DFT results

r2SCAN+U predicts that CuNiCoFeO4 (space group #8) has a computed E_g^dir of 1.27 eV.
r2SCAN+U gives AlV2O4 (space group #12) a site magnetic moment (max.) of 1.85 μ_B, a μ_0M of 0.00 T, a magnitude of the spin polarisation of the Fermi-level density of states of 100 % and a FM stabilisation energy against the most favourable competing order of -196 meV per magnetic atom.
r2SCAN predicts that Sc2InO2 (space group #139) has a formation energy of -2.59 eV atom⁻¹.
r2SCAN gives the (010) surface of Sr4Y4Mn2Fe3Zr3O24 (space group Cc) (remark: perhaps lowered by a distortion) a surface energy of 1.16 J m-2.
HSE06 fit to orders, Monte Carlo gives W2O5 (space group #15) (transition: Néel) a Néel point from a fit to magnetic orders with the HSE06 hybrid functional of 228 K.
r2SCAN gives Sr2Ga2Te5 (space group #166) a formation energy of -1.01 eV atom⁻¹.
HSE06 predicts that NiFeHTeO6 (space group P21) has a HSE06 mean altermagnetic band splitting of 0.071 eV.
r2SCAN gives NbCu4 (space group Pmma) a formation energy of 0.00 eV atom⁻¹.
r2SCAN predicts that NaCl-type VH has a density ρ of 5.72 g/cm³, a decomposition energy ΔE_d (compound minus competing phases) of 84 meV per atom, a cohesive energy of 3.70 eV atom⁻¹ and a N(E_F) of 0.78 per eV per atom. In experiments on VH (phase not stated), the density is 5.4 g/cm³.
the learned potential PET-MAD, at its own relaxed structure and not DFT's predicts that Cu2TaO4 (space group P-1) has an equilibrium volume predicted by a machine-learned interatomic potential of 12.83 Å³ per atom, a MLIP formation energy (MLIP-relaxed structures) of -1.685 eV atom⁻¹ and a MLIP energy above competing phases (MLIP-relaxed structures) of 173 meV per atom.
r2SCAN predicts that Fe3GaC (space group #166) has a computed band gap of 0.00 eV.
AFQMC on cohesion (against r2SCAN) gives Pb2ZrTiO6 (space group #107) an auxiliary-field quantum Monte Carlo correction to the cohesive energy of 0.09 eV atom⁻¹.
r2SCAN gives wurtzite ZnO (space group P63mc) a bulk elastic modulus of 150 GPa. When it is measured, the bulk modulus is 141.4 GPa.
r2SCAN+rVV10 gives SiTeO5 (space group #62) an average volume per atom of 12.0 Å³ per atom.
PBEsol+DMFT at 600 K with a fixed double counting gives In7V4Se14 (space group #143) (double counting: fixed, bands: pbesol, kelvin: 600) a percentage of magnetic-ion-derived states at the poorer edge of the DMFT gap E_g, reported as 0 if E_g is zero or set by a wide band of 0.00 %.
r2SCAN predicts that SrYO(BO3) (space group Pnma) has a computed band gap of 4.80 eV.